Within DFT (LDA), an atomically thin sheet of trigonal ZrTe₂ (P-3m1, No. 164) (3L) is found to have a work function of 5.16 eV. A (001)-oriented surface of B27 TiSi (14.9 Å thick film) was studied in DFT-PBEsol, where its work function equals 4.13 eV.